Computed values

| Compound | Theory | Remark | Ti-Cl distance in the transition state (breaking bond) [Å] | Cl-Si distance in the transition state (forming bond) [Å] | Magnitude of the transition state's imaginary frequency (rigid slab) [cm-1] | Net Bader charge on the adsorbate in the transition state [e] | Zero-point correction to the forward barrier [eV] |
|---|---|---|---|---|---|---|---|
| reaction TiCpCl3* + Si* → TiCpCl2* + SiCl* on Si/Ti-terminated Ti5Si3(0001) | rev-vdW-DF2 | the program warned about an electronic state | 2.51 | 2.54 | 34 | -1.05 | -0.05 |